Calculated properties

- orthorhombic Hf$_2$ZrPt$_3$Ni$_3$Zn$_3$ [Imm2]: SG4 (remark: doubtful: the cell and its end members may not have kept one structure) enthalpy of mixing ΔH$_{mix}$ from the F$\bar{4}$3m end members HfPtNiZn and ZrPtNiZn -0.050 meV/atom
- HfZr2Pt3Ni3Zn3 [Imm2]: HSE06 (remark: doubtful: the cell and its end members may not have kept one structure) enthalpy of mixing ΔH$_{mix}$ from the F$\bar{4}$3m end members HfPtNiZn and ZrPtNiZn 0.073 meV/atom